Computed values

a-InGaZnO4 (cooling rate 270 K/ps), In atom (neighbours O at 2.08, 2.08, 2.29 and 2.38 Å; nearest metal Ga at 3.19 Å; 2.04 Å from the defect) with the most spin in its sphere at an O vacancy (charge +1; the missing O was bonded to 2 In and 1 Ga; nearest metals In at 2.0 Å, In at 2.1 Å, Ga at 2.3 Å, Ga at 3.5 Å and In at 3.8 Å)
functional: HSE06 on r2SCAN geometries
remark: a learned potential made the glass; this form is never the stable one in HSE06
local s spin magnetization inside the PAW sphere: 0.163 electrons
p-projected spin density integrated over the atomic PAW sphere: 0.080 electrons
local d spin magnetization in the PAW sphere: 0.006 electrons

Co1 Si2 [Fm-3m], Ag solute, chemical-potential range limited by precipitation of the pure elements or by vacancies forming spontaneously, without other compounds as competing phases
functional: PBEsol on r2SCAN geometries
remark: not checked against measurements; this route is in doubt
activation energy for interstitial diffusion at equilibrium under Co-rich conditions, referenced to the most stable site: 3.17 eV
activation energy for interstitial diffusion at equilibrium under Si-rich conditions, referenced to the most stable site: 3.85 eV

F adsorbed on clean Al(111), coverage 1.2 nm⁻², reaction 1/2 F2(g) → F(surface), A = 0.83 nm² per surface cell
functional: rev-vdW-DF2//r2SCAN+rVV10
remark: r2SCAN+rVV10 missed its lab check
mean differential reaction energy over the range from zero to this coverage: -4.08 eV

ordered Hf0.5Zr0.5O2 [Pc], F-on-O substitution neighboring a vacancy on the O sublattice (FO–VO), polar orthorhombic phase, Hf and Zr in alternate (001) planes, charge 0, spin 1/2, on the O site with 2 Hf and 1 Zr at a mean 2.11 Å and the O site with 2 Hf and 2 Zr at a mean 2.19 Å, about C1 symmetry, nucleus: Zr with 7 O at 2.03 to 2.30 Å, 3.56 Å from the atom with the most spin
functional: DD-PBE0 on HSE06 geometries
remark: hardly checked against measurements for such a metal; much of the isotropic part may be the PAW potential's error; the isotropic part is numerically unsure by about 3 MHz; the orbital term is left out, and may be large; the isotropic part lacks core polarization
a_iso(⁹¹Zr): -7.54 MHz

non-crystalline In-Ga oxide of metal composition In:Ga = 3:1, O atom (bonded to 2 In and 2 Ga at 1.86 to 2.55 Å), quenched, defect-free, sample ID 2
functional: HSE06 on r2SCAN geometries
remark: such values missed their lab check; a learned potential made the glass
C_Q (e²qQ/h) of ¹⁷O: 4.79 MHz

hydroxylated monoclinic ZrO2(-111) with 4.5 bridging OH nm⁻², reaction Ru(PhEt)(Et-chd) → Ru(PhEt)* + Et-chd (Ru(PhEt)(Et-chd) = (1-ethyl-1,4-cyclohexadiene)(ethylbenzene)ruthenium), slab cell with a surface area of 1.33 nm²
functional: r2SCAN+rVV10
remark: a structure isn't fully relaxed
Ru–O bond length of the newly formed bond in the product: 2.09 Å

diamond cubic Si [Fd-3m], Zn on a lattice site (ZnSi), charge -1, spin 1/2, about Cs symmetry, nucleus: Si with 4 Si at 2.35 to 2.36 Å, 3.8 Å from the atom with the most spin
functional: DD-PBE0 on HSE06 geometries
remark: the isotropic part lacks core polarization
²⁹Si isotropic hyperfine coupling constant: -12.2 MHz
silicon-29 dipolar hyperfine coupling constant (A∥ − A_iso)/2: -4.20 MHz

vacancy-compensated Ge-doped rocksalt Al0.75Sc0.25N (Ge on 18.8% and vacancies on 6.25% of all cation sites), fully relaxed, single Al24Sc12Ge9N48 SQS
functional: HSE06 on r2SCAN+rVV10 geometries
remark: this method missed its lab check
calculated band gap (counting any defect levels): 2.94 eV

alpha-Al2O3 [R-3c], H in an interstitial position (H_i), q = +1
functional: DFT-r2SCAN
d(H–Al) for the 3rd nearest Al atom: 2.30 Å
spring constant for stretching between hydrogen and the 3rd closest aluminum atom: 2.4 eV/Å²

reaction Ru(C6H6)(chd)* + O* → Ru(cyclo[CH2CHCHCHCHCH])(C6H6)* + OH* on Ru(10-15), chd: 1,3-cyclohexadiene
functional: harmonic transition-state theory on rev-vdW-DF2
remark: this method missed its lab check on barriers
log10 of the forward rate constant in site⁻¹ s⁻¹ at 200 °C and unit coverages: -7.8
log10 of the forward rate constant in site⁻¹ s⁻¹ at 300 °C and unit coverages: -4.2
log10 of the forward rate constant in site⁻¹ s⁻¹ at 400 °C and unit coverages: -1.6
log10(k_rev/s⁻¹) at 300 °C, per site at unit coverages: -18.6

Al1 Si1 Sr1 [P-6m2], structure optimized with r2SCAN
functional: r2SCAN + Boltzmann transport with a constant mean free path
remark: not checked against measurements
orbital MR (B ⊥ I, Bλ = 100 T nm, three-axis average): 0.48 %
orbital MR (B ⊥ I, Bλ = 1000 T nm, three-axis average): 24 %
longitudinal orbital magnetoresistance Δρ/ρ at Bℓ = 100 T nm, averaged over three axes: 0.24 %
longitudinal orbital magnetoresistance Δρ/ρ at Bℓ = 1000 T nm, averaged over three axes: 12 %

Dy-substituted polar orthorhombic Hf0.5Zr0.5O2 with Dy on 18.8% of cation sites and 4.69% of the O sites vacant to compensate it, cell and ions relaxed to zero stress, single Hf13Zr13Dy6O61 SQS cell, single-domain state, 1 along the long axis, 3 along P measured from the fluorite phase
functional: DFT (LDA)
remark: not checked against measurements; the polar phase is strongly distorted; a more distorted form of the stress-free polar phase is lower; functionals disagree widely
piezoelectric modulus e33: 0.12 C m⁻²

amorphous HfO2 with 6.7 OH per nm², full inhibitor layer of diethyl sulfide (bound by Et2S → Et2S*), 1.19 nm² cell, 2.5 molecules per nm²
functional: rev-vdW-DF2//r2SCAN+rVV10
remark: r2SCAN+rVV10 missed its lab check on layers' densities and losses; one patch of a glass that a learned potential made; this layer may not form
mean energy of reaction per molecule: -0.76 eV
reaction energy for re-adsorption of the most weakly bound molecule: -0.67 eV

fluorinated β-Ga2O3(010) with 11.6×10¹⁴ F/cm², reaction Ga* + CH3CN(g) → Ga(CH3CN)* at a top Ga atom (originally bonded to 3 F and 2 O), A = 1.37 nm² per surface cell
functional: RPBE//r2SCAN+rVV10
remark: not checked against measurements; the surface is metastable, as it has a lower form
reaction energy ΔE for taking up the ligand: -0.73 eV

aqueous-phase hydrolysis of the Si-N linkage by water in the Si(OH)3-NHBH2 cluster representing SiBN, +3 explicit H2O, pure H2O, associative
functional: PBE0-D3(BJ)/SMD//B3LYP-D4
remark: this method missed its lab check; in ωB97M-V/SMD it lies below a neighboring minimum, so is no barrier from that side
free energy of activation from the separated reactants to the first transition state at 25 °C (Si–O bond formation with 2 hydrogen transfers): 85.6 kJ mol⁻¹

Sn(tBu)(NMe2)3 adsorbed on α-cristobalite SiO2(101) with 4.9 single silanols per nm², adsorbed without dissociation, 0.61/nm²
functional: HSE06-D3//r2SCAN+rVV10
remark: the same calculation in r2SCAN+rVV10 missed its lab check
adsorption energy (negative if bound): -1.32 eV

gas-phase dissociative electron attachment e⁻ + SnH(OMe)2 → Sn(OMe)2 + H⁻
functional: B2GP-PLYP-D3(BJ)//ωB97X-D3(BJ)
remark: not checked against measurements
thermodynamic threshold energy at 0 K: 0.25 eV

adsorbate-free Mo(110), Mo atom (bonded to 5 Cl, and to 2 Mo of the surface) of intact adsorbed MoCl5, coverage = 0.89/nm2
functional: PBEsol ΔSCF on r2SCAN+rVV10 geometries
remark: its lab check passed, but had no case like this; may be in another magnetic state; at best metastable, as a reacted form is lower; less sure for a transition metal in a compound
Fermi-referenced Mo 3d5/2 XPS binding energy calibrated to a single measured peak: 228.01 eV
Mo 3d5/2 relative binding energy (substrate line set to zero): 0.11 eV

tetragonal (P42/nmc) ZrO2 with Y on 6.25% of the cation sites, Ga on 6.25% of the cation sites and compensating vacancies on 3.12% of the O sites, stress-free, one quasi-random Zr28Y2Ga2O62 cell
functional: DFT-r2SCAN
remark: the same calculation in r2SCAN+rVV10 missed its lab check
energy difference from the polar Pca2_1 phase, E − E(Pca2_1): -24.3 meV per formula unit

outward migration of atomic carbon at the silicon-terminated (110) surface of Mo3Si, C coverage 1.5 nm⁻², lowest-energy subsurface site (depth ≤ 2.15 Å) → lowest-energy adsorption site
functional: BEEF-vdW on rescaled rev-vdW-DF2 geometries
remark: not checked against measurements
zero-point-exclusive overall barrier height: 0.55 eV

the aqueous cleavage of the Si-As bond of SiH2(OH)-AsH2 (a cluster model of arsenic-doped silicon) by HF2⁻, 3 further explicit waters, etchant at 1 mol/L, associative path
functional: ωB97M-V/SMD//B3LYP-D4
remark: this method missed its lab check
Gibbs free energy of activation ΔG‡ at 25 °C for the greatest climb from the reactants or any previously reached minimum: 43.8 kJ mol⁻¹
log10 k (Eyring, per bond, k in s⁻¹, 25 °C, 1 M etchant): 5.1
Eyring log(k2/M⁻¹ s⁻¹) per bond at 25 °C and infinite dilution: 5.1

non-crystalline In–Ga–Zn oxide with [In]:[Ga]:[Zn] = 1:2:1, O atom (bonded to 2 Ga and 1 Zn; 3.75 Å from the defect) at interstitial H (charge +1; as a hydroxyl; nearest metals Ga at 2.4 Å, Ga at 2.4 Å, Ga at 2.7 Å, Ga at 2.8 Å and Ga at 3.2 Å)
functional: HSE06 on r2SCAN geometries
remark: such values missed their lab check; a learned potential made the glass; includes a lasting rearrangement of the glass
C_Q (e²qQ/h) of ¹⁷O: 3.01 MHz

β-Si3N4 [P63/m], C-on-N substitution neighboring an O-on-N substitution (CN–ON), charge 0, on the N site with 3 Si at 1.73 to 1.74 Å and the N site with 3 Si at 1.73 Å, atom: C with 3 Si at 1.71 to 1.76 Å, part of the defect
functional: DFT-r2SCAN
C Bader charge q (ground state): -2.75 e

shorted FeCAP made of (001)-oriented Pca21 Hf0.5Zr0.5O2 and W(110) electrodes, 8 cation planes thick, ordered alloy, bcc W strained to fit the film, abrupt single-domain model, polarization counted from cubic fluorite, with 1/2 O removed and 1/2 F added for each outermost cation at its top interface, polarized away from the top interface
functional: PBEsol on r2SCAN+rVV10 geometries
remark: the same calculation in HSE06 missed its lab check
electron SBH at the interface on the tail side of the polarization vector: 1.14 eV
Schottky barrier for electrons ΦBn (P toward the contact): 1.60 eV
hole barrier height for polarization directed away from the interface: 2.91 eV
hole barrier height for polarization directed toward the interface: 2.45 eV

stack of HfO2/SiO2 on Si(001) (model 2), interface 4, the lower (001) face of Si against SiO2
functional: TASK
remark: one small model of the interface; the same calculation in HSE06 missed its lab check
ΔEV = EV(Si) − EV(a-SiO2): 3.48 eV
E_CBM(a-SiO2) − E_CBM(Si): 4.01 eV

gas-phase reaction SiEt4 + NH3 → SiEt3(NH2) + C2H6
functional: PBE0-D3(BJ)
ΔH_rxn at 298 K: -54.4 kJ mol⁻¹
ΔrS(298 K, 1 bar): 24 J/(mol K)

Cu1 Pt7 [Fm-3m]
functional: r2SCAN + Boltzmann transport with electron-phonon scattering
remark: this method missed its lab check
electron-phonon resistivity ρe-ph at T = 295 K: 9.80 micro-ohm cm
EMFP at 295 K (ρλ product / phonon-limited resistivity): 5.13 nm

La-doped wurtzite Al0.67Sc0.33N with La on 4.17% of cation sites, zero stress, single Al30Sc16La2N48 SQS, lowest-energy unconstrained switching path found, 48 f.u. reversed
functional: r2SCAN+rVV10
saddle-point volume per cation site: 24.03 Å3
saddle-point c/a ratio: 1.537
calculated band gap (at the transition state): 3.01 eV

N on O's site in amorphous In-Ga-Zn oxide (In:Ga:Zn = 2:1:1), at an O site originally bonded to Zn at 1.99 Å, Zn at 2.02 Å, In at 2.15 Å, In at 2.17 Å
functional: HISS
remark: a learned potential made the glass; not checked against measurements, and a related check on crystals missed; a single hole may be bound too weakly; one site in one model
(+/0) charge transition level below the CBM: 2.11 eV
(0/−) charge transition level below the CBM: 1.34 eV
(+/0) charge transition level above the VBM: 1.14 eV
(0/−) charge transition level above the VBM: 1.90 eV

TiO2 in the rutile structure with Y on 2 of the Ti sites and 1 O site left vacant in 8 formula units, lowest-energy configuration found, (101) film epitaxially strained to SnO2, space group P1, ideal rutile axes, single domain at 0 K and constant strain
functional: r2SCAN+rVV10 with PBEsol's Born charges and ε∞
remark: this method missed its lab check; undoped rutile TiO2 comes out much too soft
cross-plane relative permittivity εr from the D–E chord between ±1 MV/cm: 39.5
induced out-of-plane polarisation at a field of 1 MV/cm, in the stiffer sense: 3.39 μC/cm²
energy stored per unit volume at a through-thickness field of 1 MV/cm of the stiffer polarity: 1.68 J/cm³

R-stacked bilayer of trigonal prismatic MoS2 with the top-layer anions directly above the bottom-layer metal atoms, sites labeled bottom to top, uppercase for anions and lowercase for cations
functional: rev-vdW-DF2
remark: not checked against measurements
energy of the valence band top measured from the vacuum level above: -5.738 eV
CBM vs. vacuum (top surface): -4.472 eV

(Mg, Hf) co-doped layered hexagonal GaN with 16.7% Mg and 16.7% Hf on the cation sites, layers held flat, fully relaxed, single Ga32Mg8Hf8N48 SQS
functional: DFT-PBEsol
remark: not checked against measurements
energy relative to the wurtzite-type (B4) structure: 214.7 meV per formula unit